DFT results

DFT (r2SCAN) gives ScHf2Rh4Zn in No. 166 (remark: elastically unstable) a crystallographic density Dx of 11.4 g/cm3. DFT (r2SCAN) gives SrNiCuGa in No. 160 a shear modulus G of 29.9 GPa, a Young's modulus (Y) of 78.2 GPa, a Poisson's ratio ν of 0.31, a crystallographic density Dx of 5.80 g/cm3, a bulk modulus (K) of 64.0 GPa and a universal anisotropy index A^U of 2.6.